Computed values

Ge on Ga's site next to Li on Ga's site in wurtzite GaN (P63mc) (charge 0, spin 1/2, about Cs symmetry) was studied in PBEsol on HSE06 geometries, where its total spin-up minus spin-down population of the Ga atoms equals 0.00 electrons, its total spin-up minus spin-down population of the Ge atoms equals 0.00 electrons, its total spin-up minus spin-down population of the Li atoms equals 0.02 electrons and its total spin-up minus spin-down population of the N atoms equals 0.98 electrons.